Computed values

At the ωB97X-D3(BJ) level, gaseous P(OMe)⁺ (doublet, cation of: methoxophosphorus) shows a P-O distance of 1.514 Å.
According to B3LYP-D4/C-PCM, the intermediate in the aqueous cleavage of the P-O bond of [PH(O)2-OPH(O)2]²⁻ by water (3 further explicit waters, in pure water, associative path; at this point: adduct) (remark: continuum solvation is poor at so high a charge) has a P-O distance (bond to the leaving group) of 1.838 Å.
At the B3LYP-D4/C-PCM level, the intermediate in the aqueous cleavage of the P-O bond of [PH(O)2-OCH2CH3]⁻ by OH⁻ (3 further explicit waters, etchant at 1 mol/L, associative path; at this point: adduct) (remark: continuum solvation is poor at so high a charge) shows a P-O distance (bond to the leaving group) of 1.899 Å.
At the ωB97X-D3(BJ) level, gaseous P(OMe)2 (name: dimethoxophosphorus) shows a P-O distance (center to ligand) of 1.630 Å and a O-P-O angle of 104 degrees.